First-principles data

Task: estimate the r2SCAN result for Nb6NiCu (space group I4/mmm).
Answer: density of states within about 0.2 eV of the Fermi level 1.001 states/eV per atom

Task: estimate the r2SCAN+D3(BJ) result for the (10-10) surface of TiNbSi (space group P-62m) (5.9 Å film).
Answer: density of states within about 0.2 eV of the Fermi level 1.089 states/eV per atom

Q: What does PBEsol give for YRuZn2 (space group I4/mmm)?
A: The density of states within about 0.2 eV of the Fermi level is 0.356 states/eV per atom, the mean Fermi velocity is 6.238 10⁵ m/s, the shear modulus (Hill average) is 34.51 GPa, the Young's modulus (Hill average) is 94.52 GPa, the elastic constant C11 is 155.4 GPa and the elastic constant C12 is 116.8 GPa.

Q: What does r2SCAN give for the (101) facet of Y3Rh2Ag (space group P4/mmm) (9.7 Å thick layer)?
A: The density of states within about 0.2 eV of the Fermi level is 0.772 states/eV per atom.

Task: estimate the r2SCAN result for the (110) facet of Nb2CrMn (space group Fm-3m) (8.6 Å thick layer).
Answer: density of states within about 0.2 eV of the Fermi level 0.708 states/eV per atom, spin polarisation near the Fermi level -34.99 % and largest spin moment on one atom 3.107 μB

Q: What does r2SCAN give for CoPt4Zn (space group P4/mmm)?
A: The density of states within about 0.2 eV of the Fermi level is 0.567 states/eV per atom, the spin polarisation near the Fermi level is -36.83 % and the largest spin moment on one atom is 2.184 μB.

Q: What does PBEsol give for the (11-20) facet of ordered Ta0.5Nb0.5C (space group R3m) (6.2 Å thick layer)?
A: The density of states within about 0.2 eV of the Fermi level is 0.398 states/eV per atom.

Q: What does HSE06 give for a (11-20)-oriented slab of platinum monoboride (thickness ≈ 9 Å)?
A: The density of states within about 0.2 eV of the Fermi level is 0.166 states/eV per atom.

Task: estimate the rMS-RPBEl result for the (110) facet of Ti2Fe (space group I4/mmm) (6.3 Å thick layer).
Answer: density of states within about 0.2 eV of the Fermi level 0.890 states/eV per atom

Task: estimate the PBEsol result for the (10-10) surface of PtAg5 (space group P-62m) (8.5 Å film).
Answer: density of states within about 0.2 eV of the Fermi level 0.327 states/eV per atom

Q: What does PBEsol give for the (110) facet of Ti2CrAg (space group P4/mmm) (8.5 Å thick layer)?
A: The density of states within about 0.2 eV of the Fermi level is 1.044 states/eV per atom.

Q: What does HSE06 give for Sc5IrIn4 (space group P4/mmm) (remark: doubtful)?
A: The density of states within about 0.2 eV of the Fermi level is 0.346 states/eV per atom.